## Cs₂Hg₂Te₃ [C2/m, No. 12], +4.5% shear strain between [100] and [010]
HSE06 hybrid DFT results
mean nearest-neighbor separation: 3.080 Å
shortest bond length from Te to its first coordination sphere: 2.822 Å
maximum first-shell Te–neighbour separation r_max: 3.043 Å

## Ta2Co3NiSi4 [C222], on the lattice of Hf2Co3NiSi4
r2SCAN meta-GGA results
mean nearest-neighbor separation: 2.351 Å
mean distance d_avg of the 16 nearest atoms from the Ta site: 2.943 Å

## SrY3Mg4 [P4/mmm], on the lattice of SrCa3Mg4
DFT (PBEsol) results
mean nearest-neighbor separation: 3.408 Å
mean distance d_avg of the 8 nearest atoms from the Y site: 3.421 Å

## alpha-SnO [P4/nmm], +3.6% shear strain between [001] and [110]
r2SCAN+D3(BJ) results
mean nearest-neighbor separation: 2.215 Å
shortest bond length from O to its first coordination sphere: 2.215 Å
maximum first-shell O–neighbour separation r_max: 2.218 Å

## Ga₂Al₃N₅ [Imm2, No. 44], +2.25% shear strain between [001] and [100]
HSE06 hybrid DFT results
mean nearest-neighbor separation: 1.894 Å
shortest bond length from Al to its first coordination sphere: 1.880 Å
maximum first-shell Al–neighbour separation r_max: 1.904 Å

## Ta₄Mo₃ [C2/m, No. 12], +1% biaxial strain in the (001) plane, other dimensions held
r2SCAN meta-GGA results
mean nearest-neighbor separation: 2.770 Å
shortest bond length from Mo to its first coordination sphere: 2.754 Å
maximum first-shell Mo–neighbour separation r_max: 2.863 Å

## B20 CrSi, +3% biaxial strain in the (110) plane, other dimensions held
r2SCAN meta-GGA results
mean nearest-neighbor separation: 2.321 Å
shortest bond length from Cr to its first coordination sphere: 2.308 Å
maximum first-shell Cr–neighbour separation r_max: 2.887 Å

## PtSSe [I2₁2₁2₁, No. 24], on the lattice of SnSSe
r2SCAN meta-GGA results
mean nearest-neighbor separation: 2.288 Å
mean distance d_avg of the 4 nearest atoms from the Pt site: 2.314 Å

## LaRh₂O₆ [P3̄1m, No. 162], +2.4% biaxial strain in the (10-10) plane, other dimensions held
r2SCAN meta-GGA results
mean nearest-neighbor separation: 2.036 Å
shortest bond length from La to its first coordination sphere: 2.478 Å
maximum first-shell La–neighbour separation r_max: 2.497 Å

## Ti5VAg8 [Cmmm], +2.4% biaxial strain in the (001) plane, other dimensions held
DFT (PBEsol) results
remark: not the ground state
mean nearest-neighbor separation: 2.776 Å
shortest bond length from Ti to its first coordination sphere: 2.760 Å
maximum first-shell Ti–neighbour separation r_max: 3.315 Å

## zinc-blende SiGe, -3.6% uniaxial strain along [001], other dimensions held
HSE06 hybrid DFT results
mean nearest-neighbor separation: 2.375 Å
shortest bond length from Si to its first coordination sphere: 2.375 Å
maximum first-shell Si–neighbour separation r_max: 2.375 Å

## Cr₂Mn₃Al [P4/mmm, No. 123], +1.5% biaxial strain in the (100) plane, other dimensions held
r2SCAN meta-GGA results
mean nearest-neighbor separation: 2.416 Å
shortest bond length from Mn to its first coordination sphere: 2.364 Å
maximum first-shell Mn–neighbour separation r_max: 2.849 Å

## PdNiGe₂ [P2₁/m, No. 11], -3.6% uniaxial strain along [001], other dimensions held
r2SCAN meta-GGA results
mean nearest-neighbor separation: 2.372 Å
shortest bond length from Pd to its first coordination sphere: 2.483 Å
maximum first-shell Pd–neighbour separation r_max: 2.876 Å

## Fe₃Co₄Pd [Pm, No. 6], +1.5% biaxial strain in the (001) plane, other dimensions held
DFT (PBEsol) results
mean nearest-neighbor separation: 2.427 Å
shortest bond length from Pd to its first coordination sphere: 2.558 Å
maximum first-shell Pd–neighbour separation r_max: 3.032 Å

## PdNi₅ [C2/m, No. 12], on the lattice of FeNi5
DFT (PBEsol) results
mean nearest-neighbor separation: 2.406 Å
mean distance d_avg of the 12 nearest atoms from the Pd site: 2.493 Å

## ZrSe₃ [P2₁/m, No. 11], +3% biaxial strain in the (001) plane, other dimensions held
r2SCAN+D3(BJ) results
mean nearest-neighbor separation: 2.546 Å
shortest bond length from Zr to its first coordination sphere: 2.749 Å
maximum first-shell Zr–neighbour separation r_max: 2.953 Å

## KSrCO₃F [P6̄m2, No. 187], -3% biaxial strain in the (0001) plane, other dimensions held
DFT (PBEsol) results
mean nearest-neighbor separation: 1.819 Å
shortest bond length from F to its first coordination sphere: 2.347 Å
maximum first-shell F–neighbour separation r_max: 2.347 Å

## Mn₃N₂ [I4/mmm, No. 139], +2% biaxial strain in the (001) plane, other dimensions held
DFT (PBEsol) results
remark: not the ground state; doubtful: a control may not isolate what it is meant to, or may not be quite as described
mean nearest-neighbor separation: 1.937 Å
shortest bond length from Mn to its first coordination sphere: 1.886 Å
maximum first-shell Mn–neighbour separation r_max: 2.022 Å

## Sn₂Mg₂SSe₃ [P3m1, No. 156], on the lattice of Pb2Mg2SSe3
HSE06 hybrid DFT results
mean nearest-neighbor separation: 2.634 Å
Sn-site bond distance averaged over the first neighbor shell: 2.885 Å

## Hf₃TiO₈ [Cmmm, No. 65], on the lattice of Hf3ZrO8
r2SCAN meta-GGA results
mean nearest-neighbor separation: 2.169 Å
mean distance d_avg of the 8 nearest atoms from the Ti site: 2.158 Å

## Ag₂ZnSiTe₄ [I4̄, No. 82], on the lattice of Na2ZnSiTe4
DFT (PBEsol) results
mean nearest-neighbor separation: 2.719 Å
mean distance d_avg of the 4 nearest atoms from the Ag site: 2.992 Å

## TiVFeCo [F4̄3m, No. 216], +1.6% biaxial strain in the (001) plane, other dimensions held
r2SCAN meta-GGA results
remark: doubtful
mean nearest-neighbor separation: 2.568 Å
shortest bond length from V to its first coordination sphere: 2.568 Å
maximum first-shell V–neighbour separation r_max: 2.568 Å

## InGa₄N₂As₃ [R3m, No. 160], +2.4% uniaxial strain along [11-20], other dimensions held
DFT (PBEsol) results
mean nearest-neighbor separation: 2.219 Å
shortest bond length from Ga to its first coordination sphere: 1.930 Å
maximum first-shell Ga–neighbour separation r_max: 2.476 Å

## ScHI₂ [R3m, No. 160], +4.5% shear strain between [1-100] and [0001]
HSE06+D3 results
mean nearest-neighbor separation: 2.575 Å
shortest bond length from I to its first coordination sphere: 2.962 Å
maximum first-shell I–neighbour separation r_max: 2.970 Å

## CaBaTi₂O₆ [P4mm, No. 99]
r2SCAN meta-GGA results
remark: doubtful
mean nearest-neighbor separation: 2.053 Å
lattice parameter c: 7.980 Å

## Cu₄Rh₂NiAl₇ [C2/m, No. 12], on the lattice of Ru4Rh2NiAl7
r2SCAN meta-GGA results
mean nearest-neighbor separation: 2.535 Å
Cu-site bond distance averaged over the first neighbor shell: 2.679 Å

## Y₂Ga₂Ge₂N [I4/mmm, No. 139], on the lattice of Y2Sc2Ge2N
r2SCAN meta-GGA results
mean nearest-neighbor separation: 2.426 Å
mean distance d_avg of the 2 nearest atoms from the Ga site: 2.152 Å

## MgLa₂N [P6₃/mmc, No. 194], on the lattice of MgSc2N
r2SCAN meta-GGA results
mean nearest-neighbor separation: 2.554 Å
mean distance d_avg of the 3 nearest atoms from the La site: 2.369 Å

## NbW [Amm2, No. 38], +1.6% uniaxial strain along [001], other dimensions held
r2SCAN meta-GGA results
mean nearest-neighbor separation: 2.777 Å
shortest bond length from Nb to its first coordination sphere: 2.784 Å
maximum first-shell Nb–neighbour separation r_max: 3.325 Å

## TlAlPAs [Cm, No. 8], on the lattice of InAlPAs
r2SCAN meta-GGA results
mean nearest-neighbor separation: 2.425 Å
mean distance d_avg of the 4 nearest atoms from the Tl site: 2.615 Å

## Pt₄Au₃Sn [I4/mmm, No. 139], on the lattice of Pt4Cu3Sn
r2SCAN meta-GGA results
mean nearest-neighbor separation: 2.676 Å
mean distance d_avg of the 12 nearest atoms from the Au site: 2.743 Å

## Hg4ZnSeTe4 [R3m], on the lattice of Cd4ZnSeTe4
r2SCAN meta-GGA results
mean nearest-neighbor separation: 2.727 Å
mean distance d_avg of the 4 nearest atoms from the Hg site: 2.786 Å